Compound  Space group  Method  Remark  Density of states within about 0.4 eV of the Fermi level [states/eV per atom]  Spin polarisation near the Fermi level [%]  Largest spin moment on one atom [μB]
Ba2FeNbO6  Pmm2  TPSS  not the ground state  0.205  -38.64  3.528